Simulation summary

monoclinic BaSnO2 [No. 14] was studied in r2SCAN, where its shear modulus of elasticity equals 25 GPa and its tensile modulus equals 66 GPa.
cubic Co2Pt3O8 [No. 212] was studied in r2SCAN+U, where its shear modulus of elasticity equals 44 GPa and its tensile modulus equals 121 GPa.
tetragonal CaIr4B4 [No. 86] was studied in PBEsol, where its shear modulus of elasticity equals 76 GPa and its tensile modulus equals 206 GPa.
Within r2SCAN+U, TlBiCu4W2O12 [P212121] is found to have a shear modulus of elasticity of 33 GPa and a tensile modulus of 80 GPa.
rhombohedral KSr3Ti2Ta2O12 [No. 166] was studied in r2SCAN, where its shear modulus of elasticity equals 114 GPa and its tensile modulus equals 285 GPa.
orthorhombic SrMn2O3 [No. 71] was studied in r2SCAN+U, where its shear modulus of elasticity equals 56 GPa and its tensile modulus equals 145 GPa.
orthorhombic HfTiO4 [No. 65] was studied in r2SCAN+U, where its shear modulus of elasticity equals 114 GPa and its tensile modulus equals 294 GPa.
Within r2SCAN+rVV10, Zn4Sn2SeS3Cl8 [P2/c] is found to have a shear modulus of elasticity of 12 GPa and a tensile modulus of 31 GPa.
orthorhombic W5Ir2B14 [No. 59] was studied in r2SCAN, where its shear modulus of elasticity equals 235 GPa and its tensile modulus equals 564 GPa.
cubic YMgAu4 [No. 216] was studied in r2SCAN, where its shear modulus of elasticity equals 28 GPa and its tensile modulus equals 77 GPa.
trigonal Si2Te3 [No. 162] was studied in r2SCAN+D4, where its shear modulus of elasticity equals 14 GPa and its tensile modulus equals 37 GPa.
YTc2Si [Cmcm] was studied in r2SCAN+rVV10, where its shear modulus of elasticity equals 77 GPa and its tensile modulus equals 191 GPa.
LiAg2AuSi2P4 [C2] was studied in r2SCAN, where its shear modulus of elasticity equals 40 GPa and its tensile modulus equals 104 GPa.
Within r2SCAN+U, trigonal WMo2O6 [No. 150] is found to have a shear modulus of elasticity of 83 GPa and a tensile modulus of 218 GPa.
Within r2SCAN, tetragonal SbBO4 [No. 141] is found to have a shear modulus of elasticity of 139 GPa and a tensile modulus of 350 GPa.
HfTaW3Re [R3m] was studied in r2SCAN, where its shear modulus of elasticity equals 96 GPa and its tensile modulus equals 257 GPa.